How well do first-principles methods describe henmilite (Ca2Cu[B(OH)4]2(OH)4)?

Density. In the lab it is 2.523 g/cm³ (henmilite, X-ray density, X-ray diffraction). Calculations give 2.53 g/cm³ with r2SCAN+U, 2.52 g/cm³ with r2SCAN and 2.59 g/cm³ with r2SCAN+rVV10.